Calculated properties

compound & symmetry & case & method & result \\
\hline
double perovskite Sr$_2$CaTeO$_6$ & - & - & r2SCAN & isochoric specific heat at 298 K 0.449 J/(g K) \\
TaRhGe & #62 & electrons & HSE06+SOC & Seebeck coefficient at 600 K (doping 1e+18 per cm³) 12 μV/K; Seebeck coefficient at 600 K (doping 1e+19 per cm³) 12 μV/K; Seebeck coefficient at 600 K (doping 1e+20 per cm³) 8 μV/K; Seebeck coefficient at 600 K (doping 1e+21 per cm³) -24 μV/K \\